Calculated properties

compound & space group & functional & remark & result \\
\hline
orthorhombic Mg$_{4}$In$_{3}$Bi$_{4}$ & No. 71 & r²SCAN+rVV10 & - & mean Bader charge on magnesium atoms 1.49 e; mean Bader charge on indium atoms -0.03 e; mean Bader charge on bismuth atoms -1.47 e \\
tetragonal FeCo$_{5}$In$_{4}$ & No. 123 & r²SCAN & - & μ$_{0M}$ 0.46 T; P(E$_{F}$) 11 % \\
K3OBr & Pm-3m & r²SCAN+rVV10 & - & mean Bader charge on potassium atoms 0.79 e; mean Bader charge on oxygen atoms -1.52 e; mean Bader charge on bromine atoms -0.86 e \\
tetragonal SrZrTaIr$_{2}$ & No. 119 & r²SCAN & - & DOS(E$_{F}$) 0.57 per eV per atom \\
YAgAs2 & I4/mmm & r²SCAN & - & mean Bader charge on yttrium atoms 1.79 e; mean Bader charge on silver atoms 0.02 e; mean Bader charge on arsenic atoms -0.90 e \\
Ga2Te2S & Cc & HSE06 & - & theoretical energy band gap 1.74 eV \\
monoclinic Ag(BF$_{4}$)$_{2}$ & No. 12 & r²SCAN+rVV10 & - & magnetic moment per atom 0.00 μB per atom \\
triclinic C$_{26}$H$_{24}$Cl$_{2}$N$_{8}$NiO$_{10}$S$_{2}$ & No. 2 & r²SCAN+rVV10 & - & average electron effective mass 8.30 m₀ \\
monoclinic Hf$_{4}$Ni$_{2}$AsP & No. 6 & r²SCAN & - & mean Bader charge on hafnium atoms 1.52 e; mean Bader charge on nickel atoms -1.43 e; mean Bader charge on arsenic atoms -1.55 e; mean Bader charge on phosphorus atoms -1.69 e \\
SrIrZnGa & R3m & r²SCAN & - & mean atomic volume 22.3 A^3/atom \\
orthorhombic Ca$_{3}$Pd$_{2}$Ag & No. 65 & r²SCAN & metallic, and in good metals electrons carry most of the heat & ratio of bulk modulus to shear modulus 2.19; longitudinal sound velocity 4.01 km/s; shear-wave speed c$_{s}$ 2.14 km/s; mean sound velocity v$_{m}$ 2.39 km/s; Debye temperature (Θ$_{D}$) 251 K; glass limit of κ$_{lat}$ 0.58 W/m·K \\
orthorhombic Nb$_{4}$Mo$_{3}$Rh & No. 47 & r²SCAN & - & ρλ figure of merit along the worst transport axis 13.6 ×10⁻¹⁶ Ω m² \\